First-principles data

rhodium tribromide (space group C2/m), at 4 GPa / HSE06+D3 / cell volume per atom 23.2 A^3/atom
Pt3Rh (space group Pm-3m), at 6 GPa / MS0 / cell volume per atom 14.2 A^3/atom